DFT results

Formula	Space group	System	Method	Remark	Defect formation enthalpy ΔHf [eV]
HfZrC₂	No. 166	neutral Zr on the Hf site, 28-atom host supercell, chemical potentials taken from the elemental phases	optB86b-vdW	doubtful: it includes the strain energy of another functional's geometry	0.16